B3LYP-D4/C-PCM with no outer waters run on [Ag(C2H3N3)2]⁺ dissolved in water, linear, singlet, ligand bound by 2 ring N, protonated at ring N ×2; ligand, in any protonation state: 1,2,4-triazole finished: harmonic wavenumber of the highest-frequency mode = 3582 cm-1
B3LYP-D4/C-PCM with no outer waters run on Pb(C3H4N2)2(H2O)4²⁺ (aq), distorted pentagonal pyramidal, singlet, ligand bound by 2 ring N, protonated at ring N ×2; ligand, in any protonation state: pyrazole finished: harmonic wavenumber of the highest-frequency mode = 3846 cm-1
B3LYP-D4/C-PCM with no outer waters run on aqueous [Si(C2O4)3]²⁻, octahedral, singlet, ligand bound by 6 carboxyl O; ligand, in any protonation state: oxalate finished: harmonic wavenumber of the highest-frequency mode = 1815 cm-1
B3LYP-D4/C-PCM with no outer waters run on aqueous [V(C3H2O4)(H2O)4]⁺, octahedral, triplet, ligand bound by 2 carboxyl O; ligand, in any protonation state: malonate finished: harmonic wavenumber of the highest-frequency mode = 3810 cm-1